Computed values

Calculations on rhombohedral Al2O3(01-12) covered by ScTaO4(010) with r²SCAN+rVV10 with HSE06 band edges yield a valence offset (film less substrate) of -0.47 eV and a conduction offset (film less substrate) of -2.88 eV. Calculations on cubic GeTe(100) covered by AgCd2GaS4(100) with r²SCAN+rVV10 with HSE06 band edges yield a valence offset (film less substrate) of -1.75 eV and a conduction offset (film less substrate) of 0.20 eV.